Calculated properties

amorphous In-Zn oxide (In:Zn = 2:1), O atom (neighbours In at 2.06 Å (which has 5 O), In at 2.17 Å (6 O), In at 2.20 Å (5 O), In at 2.27 Å (5 O); 2.39 Å from the defect) at an O vacancy holding one H (charge +1; as H on metal; the missing O was bonded to 4 In; nearest metals In at 1.9 Å, In at 2.1 Å, In at 2.4 Å, In at 2.6 Å and In at 3.3 Å) by HSE06 ΔSCF on r2SCAN geometries (remark: not checked against measurements; a learned potential made the glass; without the cell's charged background, about 0.2 eV higher per unit of positive charge) -> O 1s chemical shift in binding energy, referenced to the average of all O sites in the defect-free film 0.37 eV
non-crystalline Si2N2O, reaction Si-O + H2S → Si-SH + H-O of one molecule with one Si-O bond, one bond selected for low TS and product energies, r = 1.63 Å, CN(attacked Si) = 3 O + 1 N, CN(leaving O) = 2 Si, angle at the leaving atom 120° by r2SCAN on r2SCAN+rVV10 geometries (remark: not checked against measurements; a learned potential made the glass) -> energy of the pre-reaction complex relative to the gas-phase molecule and the bare glass 0.50 eV